Simulation summary

crystal & theory & remark & Schottky barrier Φ$_{n}$ [eV] & Schottky barrier Φ$_{p}$ [eV] \\
\hline
P63/mmc V2GaC(0001) on R-3m Al4C3(0001) & r²SCAN+rVV10 with HSE06 band edges & this method failed a lab check: a barrier's change between two metals on one substrate & 0.14 & 2.00 \\